When the (0001) surface of W2OsN (P63/mmc) is calculated with r2SCAN, the WF is 5.76 eV.
When Ca3SiO (Pnma) is calculated with r2SCAN, the ΔHf is -1.65 eV atom⁻¹.
We ran r2SCAN on the (010) surface of Ca7LaPt2 (C2) and found that its specific surface energy is 0.45 J/m2.
We ran r2SCAN on Ba2WO5 (Cmc21) and found that its maximum thickness-mode coupling k_t² for longitudinal bulk acoustic waves is 29.2 %, its d33,max is 28.7 pC/N, its piezoelectric coefficient e33 along the direction of its maximum is 3.86 C m⁻², its largest transverse piezoelectric stress coefficient e31,f of a film clamped in plane is 0.62 C m⁻², its maximum piezoelectric voltage constant g33 is 83.2 mV m/N and its maximum piezoelectric energy-harvesting FOM (e31,f)²/(ε_0ε_r) is 1.4 GPa.
When Li3SbSe3 (Pna21) is calculated with r2SCAN+rVV10, the ΔHf is -1.01 eV atom⁻¹.
When Cu4Mn13Al11Te32 (P-4) is calculated with r2SCAN+rVV10 (remark: the magnetic order is undecided), the largest local moment is 4.36 Bohr magnetons, the volume magnetization μ0M is 0.03 T, the magnitude of the spin polarisation of the Fermi-level density of states is 54 % and the energy of the lowest non-ferromagnetic order relative to the ferromagnetic state is -66 meV per magnetic atom.
When Nb3MoO8 (Cm) is calculated with r2SCAN+U, the largest local moment is 1.60 Bohr magnetons, the volume magnetization μ0M is 0.00 T and the energy of the lowest non-ferromagnetic order relative to the ferromagnetic state is -41 meV per magnetic atom.
When TlCuSe4 (P21/c) is calculated with r2SCAN+rVV10, the BTE-calculated LTC along the a axis at room temperature using r2SCAN is 0.29 W/(m K), the lattice thermal cond. κ_latt ∥ b (T = 300 K, r2SCAN, Boltzmann eq.) is 0.54 W/(m K), the κL along c at room temperature (r2SCAN-BTE) is 0.26 W/(m K), the phonon mean free path at which the normalized cumulative κL reaches 0.5 (BTE with r2SCAN, T = 300 K) is 6.3 nm, the mean κ_lat at room temperature with no phonon–isotope scattering (r2SCAN phonon BTE) is 0.37 W/(m K) and the four-phonon (4ph) share of scattering among the phonons responsible for heat transport at room temperature from the Peierls–Boltzmann equation in r2SCAN is 21.0 %.
When the (11-20) surface of MgInSbTe (R3m) is calculated with r2SCAN+rVV10, the specific surface energy is 0.52 J/m2.
When La3InSiTe7 (P63) is calculated with r2SCAN with independent particles and HSE06's gap, where absorption reaches 1 per μm (remark: by direct transitions alone, 0.25 eV above the indirect gap), the photon energy at which the absorption coefficient reaches 1 μm⁻¹ is 0.93 eV.
We ran r2SCAN on ZnGe(BO3)2 (R-3) and found that its bulk modulus is 186 GPa.
When HgCdTe2 (I-42d) (temperature: 600, bands: hse06, doping: 19) is calculated with Boltzmann transport with scattering in proportion to the density of states (r2SCAN's bands fitted to HSE06's, with spin-orbit coupling), the n-type Seebeck coefficient S (10¹⁹ cm⁻³, 600 K, DOS-proportional scattering) is -21 μV/K and the p-type Seebeck coefficient S (10¹⁹ cm⁻³, 600 K, DOS-proportional scattering) is 248 μV/K.